Experimentally, SiO2 (amorphous) has a mean surface energy of 0.26 J/m² (296 K, total surface energy (enthalpy), heat of solution). When a (001)-oriented surface of low cristobalite (SiO2) (10.6 Å thick) is calculated with SCAN+rVV10 (remark: doubtful: it includes the strain energy of another functional's geometry), the γ_surf is 2.2 J/m^2.
When the (100) surface of Cd2SnGeAs4 in I-42m (14.7 Å film) is calculated with PET-OMat-S (machine-learned potential), the γ_surf is 0.5 J/m^2.